First-principles data

| Compound | Space group | Theory | Result | lab value |
|---|---|---|---|---|
| stannite Cu2ZnSiS4 | I-42m | HSE06 | theoretical electronic band gap 2.5 eV | Cu2ZnSiS4 (α, orthorhombic): band gap = 3.25 eV |
| ScGe3Te6 | P21/m | HSE06 | theoretical electronic band gap 0.0 eV | - |
| triclinic Na6Hf2O7 | P-1 | r²SCAN | elastic shear modulus 55 GPa; E-modulus 136 GPa | - |
| tetragonal BeSnSb2 | I-42d | r2SCAN+rVV10 | largest principal value of the r2SCAN BTE lattice thermal conductivity tensor at 300 K 21.05 W/m-K | - |